First-principles data

r2SCAN+rVV10 gives Al3CO2 in R-3m a magnetic moment of 0.0 Bohr magnetons per atom.
r2SCAN+rVV10 gives SiTe2Se2 in P21 a magnetic moment of 0.0 Bohr magnetons per atom.
DFT (PBEsol) gives Ba6Tc5O18 in R-3m a magnetic moment of 0.0 Bohr magnetons per atom.
r2SCAN+rVV10 gives GeS3 in C2 a magnetic moment of 0.0 Bohr magnetons per atom.
DFT (r2SCAN) gives BaYO(BO3) in Amm2 a magnetic moment of 0.0 Bohr magnetons per atom.
DFT (PBEsol) predicts that ZrSnGe in C2/m has a magnetic moment of 0.0 Bohr magnetons per atom.
DFT (r2SCAN) gives SrScCoRuAg in P21/m (remark: the magnetic order is undecided) a magnetic moment of 0.3 Bohr magnetons per atom.
r2SCAN+rVV10 predicts that AlSbO3 in Pcca has a magnetic moment of 0.0 Bohr magnetons per atom.
DFT (r2SCAN) gives Sr2Al2SiO7 in P21 a magnetic moment of 0.0 Bohr magnetons per atom.
r2SCAN+rVV10 predicts that LaMg3N3 in P63/mmc has a magnetic moment of 0.0 Bohr magnetons per atom.
r2SCAN+rVV10 predicts that Au2MoO4(CO2) in I-4c2 has a magnetic moment of 0.0 Bohr magnetons per atom.
r2SCAN+rVV10 predicts that UReO6 in P4/mmm has a magnetic moment of 0.1 Bohr magnetons per atom.
r2SCAN+U predicts that MgNiO2 in Fd-3m has a magnetic moment of 0.5 Bohr magnetons per atom.
r2SCAN+rVV10 predicts that RbPbCl3 in Cmcm has a magnetic moment of 0.0 Bohr magnetons per atom.
r2SCAN+U predicts that Ca4MgO5 in R-3m has a magnetic moment of 0.0 Bohr magnetons per atom.
r2SCAN+U gives KCr2OF5 in P4/mmm a magnetic moment of 0.0 Bohr magnetons per atom.